Calculated properties

compound  space group  case  theory  remark  result
orthorhombic GaPt₂La  Pnma  Pd_{Pt} (5-fold site), 1 in 16  PET-MAD-S 1.6 (machine-learned potential)  -  substitution energy 0.45 eV
trigonal ordered CdS₀.₂₅Se₀.₇₅  P3m1  V_{S}× (site 2 of 2), 48-atom cell, from the pure elements  LDA  doubtful: it includes the strain energy of another functional's geometry  defect formation energy 3.30 eV